Calculated properties

LAK + Boltzmann transport with a constant mean free path predicts that hexagonal Cu9 Mg2 Y1 (P63/mmc, hexagonal) (r2SCAN structure) (remark: not checked against measurements) has a transverse orbital magnetoresistance Δρ/ρ (averaged over three axes, with field times mean free path at 100 T nm) of 11 %, a transverse orbital magnetoresistance Δρ/ρ (averaged over three axes, with field times mean free path at 1000 T nm) of 180 %, a longitudinal orbital magnetoresistance Δρ/ρ (averaged over three axes, with field times mean free path at 100 T nm) of 5.1 % and a longitudinal orbital magnetoresistance Δρ/ρ (averaged over three axes, with field times mean free path at 1000 T nm) of 55 %.
PBEsol + Boltzmann transport with a constant mean free path predicts that cubic Mg2 Pd1 (Fd-3m, cubic) (r2SCAN structure) (remark: not checked against measurements) has a transverse orbital magnetoresistance Δρ/ρ (averaged over three axes, with field times mean free path at 100 T nm) of 13 %, a transverse orbital magnetoresistance Δρ/ρ (averaged over three axes, with field times mean free path at 1000 T nm) of 200 %, a longitudinal orbital magnetoresistance Δρ/ρ (averaged over three axes, with field times mean free path at 100 T nm) of 6.5 % and a longitudinal orbital magnetoresistance Δρ/ρ (averaged over three axes, with field times mean free path at 1000 T nm) of 57 %.